Computed values

At the LAK level, B2 AuZn (relaxed using the r2SCAN functional) (remark: the lattice has imaginary phonons at 295 K in one or more functionals) shows a mean Fermi velocity of 16.0 ×10⁵ m/s.

At the r2SCAN+rVV10 on rescaled r2SCAN geometries level, interstitial S (S_i) in Al1 Ti1 (space group P4/mmm) (at 1 bar S2, assuming no compound formation) (remark: not checked against measurements; run without spin, though r2SCAN would give the crystal moments) shows a log10 of the solubility in S atoms per host atom (400 °C) of -3.2 and a log10 of the solubility in S atoms per host atom (800 °C) of -4.0.

At the r2SCAN+rVV10 level, polar orthorhombic (Pca21) ZrO2 with Y on 6.25% of the cation sites, Si on 3.12% of the cation sites and compensating vacancies on 1.56% of the O sites (stress-free, one quasi-random Zr29Y2SiO63 cell) (remark: not checked against measurements) shows a lattice constant a of 5.270 Å, a lattice constant b of 5.078 Å and a lattice constant c of 5.103 Å.

According to r2SCAN+rVV10, polar orthorhombic (Pca21) Hf0.5Zr0.5O2 with Ga on 12.5% of the cation sites and Nb on 12.5% of the cation sites (stress-free, one quasi-random Hf12Zr12Ga4Nb4O64 cell) has an effective coordination number of Ga of 5.3, a mean bond length of Ga of 2.002 Å, an effective coordination number of Hf of 6.5, a mean bond length of Hf of 2.116 Å, an effective coordination number of Zr of 6.4 and a mean bond length of Zr of 2.127 Å.

According to scalar-relativistic MP2, an isolated O⁰–As⁰ atom pair (lowest electronic state found, relative to the separated-atom limit) (remark: not checked against measurements) has an interaction energy (1 Å apart) of 33.10 eV, an interaction energy (1.1 Å apart) of 15.59 eV, an interaction energy (1.2 Å apart) of 5.434 eV, an interaction energy (1.3 Å apart) of -0.251 eV and an interaction energy (1.4 Å apart) of -3.249 eV.

At the LAK on r2SCAN geometries level, an O atom (bonded to 2 In and 1 Ga; 3.62 Å from the defect) at interstitial H (charge +1; as a hydroxyl; nearest metals Zn at 2.2 Å, Zn at 2.6 Å, In at 2.6 Å, In at 2.7 Å and In at 2.8 Å) in amorphous In-Ga-Zn-O (In:Ga:Zn = 4:2:3) (remark: such values missed their lab check; a learned potential made the glass) shows a quadrupole coupling C_Q of ¹⁷O of 5.57 MHz.

According to PBEsol ΔSCF on r2SCAN+rVV10 geometries, a surface Ru atom (bonded to 6 Al and 4 Ru, and to Cl of the adsorbate; 0.1 Å above the adsorbate-free surface's top heavy atom; one of 2 alike) beside adsorbed atomic Cl on bare RuAl(110) surface (θ = 1.00 nm⁻²) (remark: its lab check passed, but had no case like this; its calibration, in a metal, may not carry over) has a core-level Ru 3d5/2 binding energy (from the Fermi level, calibrated to one measured line) of 278.69 eV.

At the r2SCAN level, C incorporated on the O sublattice (C_O) in alpha-Al2O3 (space group R-3c) (charge-state-specific ground-state geometry) (remark: the supercell may bias an open shell's anisotropy; not checked against measurements) shows a lowest principal value of the elastic dipole (positive if it expands the crystal) (charge -1, Fermi level at the valence band top) of 2.9 eV, a middle principal value of the elastic dipole (positive if it expands the crystal) (charge -1, Fermi level at the valence band top) of 14.9 eV and a highest principal value of the elastic dipole (positive if it expands the crystal) (charge -1, Fermi level at the valence band top) of 15.9 eV.

At the PBEsol level, the band of the O-H stretch of OH bonded to Hf (the highest in wavenumber of 3 such; one mode per cell) at the reacting site before the step Hf-O-H* + ZrCl4 → Hf-O-ZrCl3* + HCl (earlier: HfCl4 binds at O-H and loses Cl as HCl, then H2O replaces the grafted group's Cl with OH, releasing HCl (three times)) on α-cristobalite SiO2(101) with 4.9 single silanols per nm² (1.6 nm² cell) shows a mean length of the stretching bonds of 0.964 Å.

At the ωB97M-V//r2SCAN+rVV10 level, HfCl4 adsorbed on a full inhibitor layer of HCOOH (bound by HCOOH + NH2* → CHO2* + NH3; 4.3 per nm²) on a-Si3N4 slab terminated by NH2 (4.3 nm⁻²) and NH (4.3 nm⁻²) (1.16 nm² supercell) (remark: not checked against measurements; one patch of a glass that a learned potential made; the slab has a lower form) shows a molecular adsorption energy (negative if bound) of -1.77 eV.

At the r2SCAN + dilute-defect thermodynamics with r2SCAN vibrations level, the Al self-interstitial (Al_i) in Al1 Pt1 (space group P2_13) (most stable open-site configuration found, dumbbells excluded) (remark: not checked against measurements) shows a log10 of the equilibrium concentration per lattice site at 400 °C (stoichiometric crystal) of -35.4, a log10 of the equilibrium concentration per lattice site at 400 °C (0.2 at.% excess Al) of -28.7 and a log10 of the equilibrium concentration per lattice site at 400 °C (0.2 at.% excess Pt) of -39.7.

According to rev-vdW-DF2, the step in which adsorbed TaI5 and adsorbed AlI2 react to give adsorbed TaI4 and adsorbed AlI3 on Al-terminated Al3Ta(110) (remark: this method missed its lab check; the top lies below the separated reactants or products) has an activation barrier from the separately adsorbed reactants of -0.11 eV.

According to rev-vdW-DF2, CH3C(O)CHCCH2 adsorbed on Si-terminated PtSi(011) (axes b < a < c) (remark: this method missed its lab check) has an adsorption energy (negative if bound) of -3.31 eV and a formation energy (against CH4(g), H2O(g) and H2(g)) of 3.97 eV.

According to r2SCAN+rVV10, a free-standing (100) film of 6 cation layers cut from polar orthorhombic (Pca21) ZrO2 (polar axis c, with 1 H2O taken up on each face per 26 Å² cell) (remark: not checked against measurements; sensitive to the arrangement of H; the k-mesh can miss a band edge) has an electron affinity (from the bulk band edge, mean of both faces) of 2.79 eV.

According to r2SCAN, a Zn atom (bonded to 4 O; 3.37 Å from the defect) at interstitial H (charge -1; as a hydroxyl; nearest metals Zn at 2.4 Å, In at 2.6 Å, In at 2.8 Å, In at 2.9 Å and In at 3.1 Å) in amorphous In-Ga-Zn-O (In:Ga:Zn = 5:1:6) (remark: not checked against measurements; a learned potential made the glass; metals trap two of the electrons, and in HSE06 such forms are almost never as stable as charge +1; includes a lasting rearrangement of the glass; without the cell's charged background, about 0.2 eV higher per unit of positive charge; with the core hole its sign may differ) has an initial-state Zn 1s binding-energy shift (relative to its element's mean in the defect-free film) of 0.39 eV and an initial-state Zn 1s binding-energy shift (relative to the same atom without the defect) of 0.17 eV.

According to B2GP-PLYP-D3(BJ)//ωB97X-D3(BJ), the gas-phase ion-pair formation e⁻ + EtNH2 → NHEt⁺ (rearranged) + H⁻ + e⁻ (parent molecule: ethylamine) (remark: not checked against measurements) has a thermochemical threshold energy at 0 K of 8.92 eV.